Relaxed structures from a DFT study of a single Co adatom on Cu(111) with a quarter monolayer of C

They can include metastable forms and reference structures, such as a clean host or a free molecule. Learned potentials proposed many of the starting structures, and made any amorphous part.

A clean slab (C4Cu64), relaxed in r2SCAN+rVV10 with the first 32 atoms held:
68
Lattice="10.0709 0 0 5.0354 8.7217 0 0 0 23" pbc="T T F"
Cu 1.259 0.727 2
Cu 3.777 0.727 2
Cu 6.294 0.727 2
Cu 8.812 0.727 2
Cu 2.518 2.907 2
Cu 5.035 2.907 2
Cu 7.553 2.907 2
Cu 10.071 2.907 2
Cu 3.777 5.088 2
Cu 6.294 5.088 2
Cu 8.812 5.088 2
Cu 11.33 5.088 2
Cu 5.035 7.268 2
Cu 7.553 7.268 2
Cu 10.071 7.268 2
Cu 12.589 7.268 2
Cu 2.518 1.454 4.056
Cu 5.035 1.454 4.056
Cu 7.553 1.454 4.056
Cu 10.071 1.454 4.056
Cu 3.777 3.634 4.056
Cu 6.294 3.634 4.056
Cu 8.812 3.634 4.056
Cu 11.33 3.634 4.056
Cu 5.035 5.814 4.056
Cu 7.553 5.814 4.056
Cu 10.071 5.814 4.056
Cu 12.589 5.814 4.056
Cu 6.294 7.995 4.056
Cu 8.812 7.995 4.056
Cu 11.33 7.995 4.056
Cu 13.848 7.995 4.056
Cu 0 0 6.092
Cu 5.035 0 6.092
Cu 3.78 2.183 6.098
Cu 6.29 2.183 6.098
Cu 8.816 2.183 6.098
Cu 11.326 2.183 6.098
Cu 2.518 4.361 6.092
Cu 5.035 4.356 6.098
Cu 7.553 4.361 6.092
Cu 10.071 4.356 6.098
Cu 6.298 6.543 6.098
Cu 8.808 6.543 6.098
Cu 11.334 6.543 6.098
Cu 13.844 6.543 6.098
Cu 7.553 8.717 6.098
Cu 12.589 8.717 6.098
Cu 1.221 0.705 8.154
Cu 3.814 0.705 8.154
Cu 6.257 0.705 8.154
Cu 8.849 0.705 8.154
Cu 5.035 2.907 8.198
Cu 10.071 2.907 8.198
Cu 2.518 2.95 8.154
Cu 7.553 2.95 8.154
Cu 3.739 5.066 8.154
Cu 6.332 5.066 8.154
Cu 8.775 5.066 8.154
Cu 11.367 5.066 8.154
Cu 5.035 7.311 8.154
Cu 7.553 7.268 8.198
Cu 10.071 7.311 8.154
Cu 12.589 7.268 8.198
C 2.518 1.454 9.2
C 7.553 1.454 9.2
C 5.035 5.814 9.2
C 10.071 5.814 9.2

A clean slab (C4Cu64), relaxed in PBEsol with the first 32 atoms held:
68
Lattice="10.08 0 0 5.04 8.7295 0 0 0 23.0207" pbc="T T F"
Cu 1.26 0.727 2.002
Cu 3.78 0.727 2.002
Cu 6.3 0.727 2.002
Cu 8.82 0.727 2.002
Cu 2.52 2.91 2.002
Cu 5.04 2.91 2.002
Cu 7.56 2.91 2.002
Cu 10.08 2.91 2.002
Cu 3.78 5.092 2.002
Cu 6.3 5.092 2.002
Cu 8.82 5.092 2.002
Cu 11.34 5.092 2.002
Cu 5.04 7.274 2.002
Cu 7.56 7.274 2.002
Cu 10.08 7.274 2.002
Cu 12.6 7.274 2.002
Cu 2.52 1.455 4.059
Cu 5.04 1.455 4.059
Cu 7.56 1.455 4.059
Cu 10.08 1.455 4.059
Cu 3.78 3.637 4.059
Cu 6.3 3.637 4.059
Cu 8.82 3.637 4.059
Cu 11.34 3.637 4.059
Cu 5.04 5.82 4.059
Cu 7.56 5.82 4.059
Cu 10.08 5.82 4.059
Cu 12.6 5.82 4.059
Cu 6.3 8.002 4.059
Cu 8.82 8.002 4.059
Cu 11.34 8.002 4.059
Cu 13.86 8.002 4.059
Cu 0 0 6.098
Cu 5.04 0 6.098
Cu 3.783 2.184 6.101
Cu 6.297 2.184 6.101
Cu 8.823 2.184 6.101
Cu 11.337 2.184 6.101
Cu 2.52 4.365 6.098
Cu 5.04 4.361 6.101
Cu 7.56 4.365 6.098
Cu 10.08 4.361 6.101
Cu 6.303 6.549 6.101
Cu 8.817 6.549 6.101
Cu 11.343 6.549 6.101
Cu 13.857 6.549 6.101
Cu 7.56 8.726 6.101
Cu 12.6 8.726 6.101
Cu 1.223 0.706 8.161
Cu 3.817 0.706 8.161
Cu 6.264 0.706 8.161
Cu 8.857 0.706 8.161
Cu 5.04 2.91 8.194
Cu 10.08 2.91 8.194
Cu 2.52 2.952 8.161
Cu 7.56 2.952 8.161
Cu 3.744 5.071 8.161
Cu 6.337 5.071 8.161
Cu 8.784 5.071 8.161
Cu 11.377 5.071 8.161
Cu 5.04 7.317 8.161
Cu 7.56 7.274 8.194
Cu 10.08 7.317 8.161
Cu 12.6 7.274 8.194
C 2.52 1.455 9.202
C 7.56 1.455 9.202
C 5.04 5.82 9.202
C 10.08 5.82 9.202

A clean slab (C4Cu64), relaxed in RPBE with the first 32 atoms held:
68
Lattice="10.3891 0 0 5.1946 8.9972 0 0 0 23.7268" pbc="T T F"
Cu 1.299 0.75 2.063
Cu 3.896 0.75 2.063
Cu 6.493 0.75 2.063
Cu 9.091 0.75 2.063
Cu 2.597 2.999 2.063
Cu 5.195 2.999 2.063
Cu 7.792 2.999 2.063
Cu 10.389 2.999 2.063
Cu 3.896 5.248 2.063
Cu 6.493 5.248 2.063
Cu 9.091 5.248 2.063
Cu 11.688 5.248 2.063
Cu 5.195 7.498 2.063
Cu 7.792 7.498 2.063
Cu 10.389 7.498 2.063
Cu 12.986 7.498 2.063
Cu 2.597 1.5 4.184
Cu 5.195 1.5 4.184
Cu 7.792 1.5 4.184
Cu 10.389 1.5 4.184
Cu 3.896 3.749 4.184
Cu 6.493 3.749 4.184
Cu 9.091 3.749 4.184
Cu 11.688 3.749 4.184
Cu 5.195 5.998 4.184
Cu 7.792 5.998 4.184
Cu 10.389 5.998 4.184
Cu 12.986 5.998 4.184
Cu 6.493 8.247 4.184
Cu 9.091 8.247 4.184
Cu 11.688 8.247 4.184
Cu 14.285 8.247 4.184
Cu 0 0 6.291
Cu 5.195 0 6.291
Cu 3.899 2.251 6.281
Cu 6.49 2.251 6.281
Cu 9.094 2.251 6.281
Cu 11.684 2.251 6.281
Cu 2.597 4.499 6.291
Cu 5.195 4.495 6.281
Cu 7.792 4.499 6.291
Cu 10.389 4.495 6.281
Cu 6.497 6.75 6.281
Cu 9.087 6.75 6.281
Cu 11.691 6.75 6.281
Cu 14.282 6.75 6.281
Cu 7.792 8.993 6.281
Cu 12.986 8.993 6.281
Cu 1.263 0.729 8.412
Cu 3.932 0.729 8.412
Cu 6.457 0.729 8.412
Cu 9.127 0.729 8.412
Cu 2.597 3.041 8.412
Cu 5.195 2.999 8.431
Cu 7.792 3.041 8.412
Cu 10.389 2.999 8.431
Cu 3.86 5.228 8.412
Cu 6.529 5.228 8.412
Cu 9.055 5.228 8.412
Cu 11.724 5.228 8.412
Cu 5.195 7.539 8.412
Cu 7.792 7.498 8.431
Cu 10.389 7.539 8.412
Cu 12.986 7.498 8.431
C 2.597 1.5 9.442
C 7.792 1.5 9.442
C 5.195 5.998 9.442
C 10.389 5.998 9.442
